First-principles data

At the r²SCAN level, an O atom (bonded to 3 In; 3.76 Å from the defect) at interstitial H (charge -1; as H on metal; nearest metals Zn at 1.6 Å, Ga at 1.8 Å, In at 3.1 Å, In at 3.3 Å and In at 3.3 Å) in a-In–Ga–Zn–O with cation ratio In:Ga:Zn = 3:1:1 (remark: such values missed their lab check; a learned potential made the glass; usually not the lowest form at this charge) shows a ¹⁷O quadrupolar coupling constant C_Q of 5.72 MHz and an EFG asymmetry parameter η of 0.41. At the HSE06 on r2SCAN geometries level, an O atom (bonded to 4 Zn at 1.92 to 2.02 Å) in amorphous In-Zn mixed oxide with a molar In-to-Zn ratio of 1:5 (sample 5, generated by quenching, no defect introduced) (remark: such values missed their lab check; a learned potential made the glass) shows a ¹⁷O quadrupolar coupling constant C_Q of 1.57 MHz.